First-principles data

We ran r2SCAN on NbHfCS (space group P-6m2) and found that its formation enthalpy is -1.27 eV per atom. We ran HSE06 on ZnSnGePBi (space group P1) and found that its formation enthalpy is 0.10 eV per atom. When CdPbAsP (space group P-4) (2 + 2 superlattice) is calculated with r2SCAN, the formation enthalpy is -0.02 eV per atom. When ZrTaV2GeSi (space group P4mm) (1 + 1 superlattice) is calculated with LAK (remark: doubtful: it includes the strain energy of another functional's geometry), the formation enthalpy is -0.61 eV per atom. When BiInNiCo (space group Pmn2_1) is calculated with PBEsol, the formation enthalpy is 0.06 eV per atom. When CrB-type YGe is calculated with r2SCAN, the formation enthalpy is -1.00 eV per atom. When HgAs2 (space group P6_3/mmc) is calculated with r2SCAN (remark: doubtful: it includes the strain energy of another functional's geometry), the formation enthalpy is 0.05 eV per atom. When MgSr3Se4 (space group P4/mmm) is calculated with PET-MAD-S 1.6 (machine-learned potential), the formation enthalpy is -2.09 eV per atom. We ran PBEsol on CVMo (space group P3m1) (1 + 1 superlattice) and found that its formation enthalpy is -0.36 eV per atom. We ran rev-vdW-DF2 on 1T-PtSe2 (space group P-3m1) and found that its formation enthalpy is -0.38 eV per atom. When ordered Cs0.5Rb0.5CdSb (space group P4mm) is calculated with PBEsol, the formation enthalpy is -0.40 eV per atom. When La4GePTe2 (space group Cmmm) is calculated with PBEsol, the formation enthalpy is -1.38 eV per atom. When CdMo3 (space group Pm-3n) is calculated with r2SCAN, the formation enthalpy is 0.35 eV per atom. When WPd2Cd (space group R-3m) is calculated with PBEsol, the formation enthalpy is -0.06 eV per atom. We ran r2SCAN on Mn2FeIr2CoAl2 (space group P-4m2) (remark: doubtful: the cell's symmetry or starting geometry may have kept it from a lower structure) and found that its formation enthalpy is -0.50 eV per atom. When Ga2AlBP3Sb (space group P3m1) (2 + 2 superlattice) is calculated with r2SCAN, the formation enthalpy is -0.15 eV per atom. When Al2Te3 (space group I4_1md) is calculated with SOGGA, the formation enthalpy is -0.29 eV per atom. Measurements on Al2Te3 (phase not stated) find a formation enthalpy of -76.2 kcal/mol (298 K, calorimetry). We ran PET-OMat-S (machine-learned potential) on TiNbAl2 (space group P4/mmm) (3 + 3 superlattice) and found that its formation enthalpy is -0.35 eV per atom. We ran MS2 on CV2 (space group P-3m1) (remark: doubtful: it includes the strain energy of another functional's geometry) and found that its formation enthalpy is -0.47 eV per atom. Experiment gives CV2 (phase not stated) a formation enthalpy of -35.4 kcal/mol, or -0.512 eV/atom (298 K). When RhTa (space group P4/mmm) is calculated with SevenNet-l3i5 (machine-learned potential), the formation enthalpy is -0.45 eV per atom. We ran RPA@r2SCAN on CdSbP (space group R3m) (remark: doubtful: it includes the strain energy of another functional's geometry) and found that its formation enthalpy is 0.17 eV per atom. When MoNbN (space group P4/nmm) is calculated with OFR2 (remark: doubtful: it includes the strain energy of another functional's geometry), the formation enthalpy is -0.94 eV per atom. We ran LDA on LiCu3 (space group I4/mmm) (remark: doubtful: it includes the strain energy of another functional's geometry) and found that its formation enthalpy is -0.02 eV per atom. When L12 TaRh3 (space group Pm-3m) is calculated with optB88-vdW (remark: doubtful: it includes the strain energy of another functional's geometry), the formation enthalpy is -0.59 eV per atom. When RuB (space group P-6m2) is calculated with MACE-MPA-0 (machine-learned potential), the formation enthalpy is -0.32 eV per atom. We ran PET-OMAD-S (machine-learned potential) on Ti3Hf (space group P63/mmc) and found that its formation enthalpy is 0.02 eV per atom. When Lu2SbBi (space group R-3m) is calculated with revTPSS (remark: doubtful: it includes the strain energy of another functional's geometry), the formation enthalpy is -1.05 eV per atom. We ran HSE06 on Y2SnGe (space group Amm2) (1 + 1 superlattice) and found that its formation enthalpy is -0.91 eV per atom. When ordered Ta0.5Nb0.5S2 (space group P-6m2) (superlattice, 3/3 stacking) is calculated with r2SCAN+D3(BJ), the formation enthalpy is -1.28 eV per atom. When 1T-LiTiS2 (space group P-3m1) is calculated with PBEsol, the formation enthalpy is -1.53 eV per atom. We ran LDA on 1T-HfTe2 and found that its formation enthalpy is -0.83 eV per atom. We ran BEEF-vdW on BeAlGaTe4 (space group I-4) (1 + 1 superlattice) and found that its formation enthalpy is -0.37 eV per atom.